SevenNet-l3i5 (machine-learned potential) predicts that Fe at the Rh position in CrIr<sub>2</sub>Rh (Ama2, no. 40) (1 of 8 replaced) has a substitution energy of 0.36 eV.
TASK predicts that ordered Mg<sub>0.4</sub>Cd<sub>0.3</sub>Hg<sub>0.3</sub>S<sub>0.2</sub>Se<sub>0.8</sub> (Pm, no. 6) has a conduction-band effective mass of 0.17 m0.
mBEEF gives Hf at the Ta position in K<sub>3</sub>Ta<sub>2</sub>BiO<sub>9</sub> (P-3m1, no. 164) (1 of 4 replaced) (remark: doubtful: the moment doesn't fit the electron count, so bands are partly filled on this k-mesh) a net spin magnetic moment per cell of 0.542 Bohr magnetons and a largest local magnetic moment (spin contribution) of 0.064 Bohr magnetons.
r²SCAN+D3(BJ)-ATM predicts that Y at the Sc position (12-fold site) in Sc<sub>4</sub>CSe<sub>3</sub> (Cmmm, no. 65) (1 of 16 replaced) has a density of electronic states g(E) within roughly 0.4 eV on either side of the Fermi level of 0.341 states/eV per atom.
r2SCAN gives the (11-20) face of Zr<sub>2</sub>GaC (R3m, no. 160) (t<sub>film</sub> = 6.6 Å) a density of electronic states g(E) within roughly 0.2 eV on either side of the Fermi level of 0.773 states/eV per atom.
HSE06 gives Ti3Zn2N (P4132) (remark: doubtful: it includes the strain energy of another functional's geometry) a formation energy from the elements of -0.74 eV/atom.
TM predicts that Ba<sub>2</sub>YO<sub>3</sub>F (P4/nmm, no. 129) has a directionally averaged hole effective mass (harmonic mean) of 1.210 m0.
HSE06 gives Si at the Ge position in CoAlGe (P4/nmm, no. 129) (1 of 8 replaced) a substitution energy of -0.32 eV.